First-principles data

monoclinic Pt$_3$Si by PBEsol + SOC → EPC constant λ 0.09, relative contribution of the three lowest phonon branches to λ 21 %, T$_c$ 0.00 K, T$_c$^aniso 0.00 K, phonon-enhanced Sommerfeld coefficient 1.2 mJ/(K² mol of formula units), N_↑(E$_F$) + N_↓(E$_F$) 0.12 per eV per atom